Simulation summary

- C13H12F3NO2 (P2_1, #4): r²SCAN+rVV10 shifted to the HSE06 gap refractive index in the long-wavelength limit 1.68, high-frequency dielectric constant 2.84, n(589 nm) 1.72, optical anisotropy Δn in the long-wavelength limit 0.221, optical birefringence at 589 nm 0.266, Abbe coefficient 23
- NpTl3O6 (Fm-3m, #225): r²SCAN shifted to the HSE06 gap refractive index in the long-wavelength limit 2.60, high-frequency dielectric constant 6.74, n(589 nm) 2.90, threshold energy for direct absorption of 1 per micrometer 1.78 eV, calculated excess of the optical onset over the energy gap 0.25 eV, threshold energy for direct absorption of 10 per micrometer 2.92 eV
- C18H16FNO2S2 (P-1, #2): r²SCAN+rVV10 shifted to the HSE06 gap refractive index in the long-wavelength limit 1.81, high-frequency dielectric constant 3.28, n(589 nm) 1.87, optical anisotropy Δn in the long-wavelength limit 0.397, optical birefringence at 589 nm 0.465, Abbe coefficient 19
- HoRbCs2F6 (P2_1/c, #14): r²SCAN shifted to the HSE06 gap refractive index in the long-wavelength limit 1.47, high-frequency dielectric constant 2.15, n(589 nm) 1.47, optical anisotropy Δn in the long-wavelength limit 0.001, optical birefringence at 589 nm 0.001, Abbe coefficient 89
- RhAgTl2F6 (Fm-3m, #225): r²SCAN shifted to the HSE06 gap refractive index in the long-wavelength limit 1.91, high-frequency dielectric constant 3.64, n(589 nm) 1.97, Abbe coefficient 21, threshold energy for direct absorption of 1 per micrometer 3.70 eV, calculated excess of the optical onset over the energy gap 0.45 eV
- Rh2NiK2Se6 (C2/m, #12): r²SCAN shifted to the HSE06 gap refractive index in the long-wavelength limit 3.45, high-frequency dielectric constant 11.9, n(589 nm) 2.14, optical anisotropy Δn in the long-wavelength limit 1.022, optical birefringence at 589 nm 0.292, threshold energy for direct absorption of 1 per micrometer 1.31 eV
- BiKRb2F6 (Fm-3m, #225): r²SCAN shifted to the HSE06 gap + SOC refractive index in the long-wavelength limit 1.51, high-frequency dielectric constant 2.29, n(589 nm) 1.53, Abbe coefficient 38, threshold energy for direct absorption of 1 per micrometer 5.39 eV, calculated excess of the optical onset over the energy gap 0.01 eV
- TaSbO4 (P-1, #2): r²SCAN shifted to the HSE06 gap refractive index in the long-wavelength limit 2.23, high-frequency dielectric constant 4.96, n(589 nm) 2.31, optical anisotropy Δn in the long-wavelength limit 0.120, optical birefringence at 589 nm 0.137, Abbe coefficient 21; vs expt.: TaSbO4 (stibiotantalite, Pna21): refractive index 2.4 (single crystal, at 589 nm, middle principal value), size of the birefringence 0.08 (single crystal, at 589 nm)
- C17H14FNO3 (P21): r²SCAN+rVV10 shifted to the HSE06 gap refractive index in the long-wavelength limit 1.71, high-frequency dielectric constant 2.92, n(589 nm) 1.75, optical anisotropy Δn in the long-wavelength limit 0.142, optical birefringence at 589 nm 0.155, Abbe coefficient 28
- Sr2Mg2P3 (C2/m): r²SCAN shifted to the HSE06 gap refractive index in the long-wavelength limit 2.72, high-frequency dielectric constant 7.41, n(589 nm) 3.07, optical anisotropy Δn in the long-wavelength limit 0.144, optical birefringence at 589 nm 0.289, threshold energy for direct absorption of 1 per micrometer 1.37 eV
- C10H17O2PS (C2, #5): r²SCAN+rVV10 shifted to the HSE06 gap refractive index in the long-wavelength limit 1.68, high-frequency dielectric constant 2.83, n(589 nm) 1.70, optical anisotropy Δn in the long-wavelength limit 0.103, optical birefringence at 589 nm 0.114, Abbe coefficient 47
- HfRa2Se4 (I4/mmm, #139): r²SCAN+rVV10 shifted to the HSE06 gap refractive index in the long-wavelength limit 2.63, high-frequency dielectric constant 6.94, n(589 nm) 2.97, optical anisotropy Δn in the long-wavelength limit 0.096, optical birefringence at 589 nm 0.111, threshold energy for direct absorption of 1 per micrometer 1.47 eV
- NiCrO4·H2O (C2/c, #15): r²SCAN+U shifted to the HSE06 gap refractive index in the long-wavelength limit 2.09, high-frequency dielectric constant 4.38, n(589 nm) 2.20, optical anisotropy Δn in the long-wavelength limit 0.167, optical birefringence at 589 nm 0.193, Abbe coefficient 12
- PaLiN2 (I4_1/amd, #141): r²SCAN shifted to the HSE06 gap + SOC refractive index in the long-wavelength limit 2.58, high-frequency dielectric constant 6.68, n(589 nm) 2.76, optical anisotropy Δn in the long-wavelength limit 0.045, optical birefringence at 589 nm 0.092, threshold energy for direct absorption of 1 per micrometer 2.61 eV
- ZnS (P6_3mc, #186): r²SCAN shifted to the HSE06 gap refractive index in the long-wavelength limit 2.28, high-frequency dielectric constant 5.21, n(589 nm) 2.37, optical anisotropy Δn in the long-wavelength limit 0.002, optical birefringence at 589 nm 0.003, Abbe coefficient 20; vs expt.: ZnS (phase not stated): electronic permittivity 5.14 (298 K); ZnS (wurtzite, P63mc): size of the birefringence 0.02; ZnS (β, F-43m): refractive index 2.36 (single crystal, at 600 nm)
- Cs4Cl3F (Cmmm, #65): r²SCAN+rVV10 shifted to the HSE06 gap refractive index in the long-wavelength limit 1.58, high-frequency dielectric constant 2.49, n(589 nm) 1.59, optical anisotropy Δn in the long-wavelength limit 0.004, optical birefringence at 589 nm 0.004, Abbe coefficient 51